Calculated properties

An O atom (bonded to 2 In and 1 Ga; 2.79 Å from the defect) at interstitial H (charge +1; as a hydroxyl; nearest metals Zn at 2.4 Å, Ga at 2.4 Å, In at 2.4 Å, Zn at 2.6 Å and In at 2.7 Å) in amorphous In-Ga-Zn oxide (In:Ga:Zn = 2:1:3) was studied in r2SCAN (remark: not checked against measurements; a learned potential made the glass; includes a lasting rearrangement of the glass; without the cell's charged background, about 0.2 eV higher per unit of positive charge; with the core hole its sign may differ), where its initial-state O 1s binding-energy shift (relative to its element's mean in the defect-free film) equals -0.26 eV and its initial-state O 1s binding-energy shift (relative to the same atom without the defect) equals 0.12 eV. The Au(Zr) defect in baddeleyite (ZrO2) (total magnetic moment 1 μB for q = -2 and 0 μB for q = -3, metastable configuration at q = -3) was studied in HISS (remark: such barriers missed their lab check, and real ones can be far lower), where its classical capture barrier from the configuration-coordinate curves (electron capture at charge -2) equals 0.03 eV and its Marcus capture barrier (electron capture at charge -2) equals 0.01 eV.